| Formula | Space group | Case | Functional | Remark | Result |
|---|---|---|---|---|---|
| FeCuO | P4/nmm, no. 129 | - | optB86b-vdW | not the ground state | net moment 1.14 μB per atom |
| ScPt7 | Fm-3m, no. 225 | neutral scandium-on-platinum antisite defect (next to 12 Pt), 32 atoms per supercell | MVS | - | density of states within about 0.4 eV of the Fermi level 0.836 states/eV per atom |
| MgZr5Zn4(101) slab | P4/mmm, no. 123 | slab thickness = 13.0 Å | DFT-HSE06 | - | density of states within about 0.2 eV of the Fermi level 0.538 states/eV per atom |
| MgHg3Se4 | I-42m, no. 121 | gallium-for-mercury substitution (site 1 of 2), sublattice concentration 1/12 | AM05 | - | substitution energy -0.18 eV |
| Mg5LaY2(100) slab | I4/mmm, no. 139 | slab thickness = 7.9 Å | DFT-HSE06 | doubtful: it includes the strain energy of another functional's geometry | surface energy 0.96 J/m² |
| Ti2TaSn | P42/mmc, no. 131 | - | DFT-PBEsol | - | density of states within about 0.4 eV of the Fermi level 1.389 states/eV per atom |
| Mg2CdZnSe4(100) slab | I-42m, no. 121 | slab thickness = 14.8 Å | HISS | - | calculated band gap 1.82 eV |
| CaRhGa3(100) slab | I4mm, no. 107 | slab thickness = 8.4 Å | DFT-HSE06 | - | work function 3.58 eV |
| 1T-HfTe2 | P-3m1 | sheet, 1 layer | PET-OMat-S (machine-learned potential) | doubtful: it includes the strain energy of another functional's geometry | energy of formation -0.83 eV per atom |
| Sr3Co2RhIr3Ge6 | F222, no. 22 | - | MS-PBEl | - | density of states within about 0.4 eV of the Fermi level 0.333 states/eV per atom |
| Sr2Ir(110) slab | Fm-3m, no. 225 | slab thickness = 12.6 Å | DFT-HSE06 | doubtful: it includes the strain energy of another functional's geometry | surface energy 0.63 J/m² |
| MgHfZrZn(110) slab | P4mm, no. 99 | slab thickness = 4.4 Å | DFT-HSE06 | doubtful: it includes the strain energy of another functional's geometry | surface energy 1.43 J/m² |
| AlB2N3 | P63/mcm, no. 193 | ultrathin sheet, 5 ML | DFT-HSE06 | - | calculated smallest direct gap 4.485 eV |
| IrRh2Zn(100) slab | I-4m2, no. 119 | slab thickness = 3.8 Å | rVV10 | - | density of states within about 0.2 eV of the Fermi level 1.196 states/eV per atom |
| Sr2Au2Sb(010) slab | Immm, no. 71 | slab thickness = 9.9 Å | DFT-HSE06 | - | work function 3.54 eV |
| TiCoPtAl | I-4m2, no. 119 | - | HISS | - | calculated band gap 0.00 eV |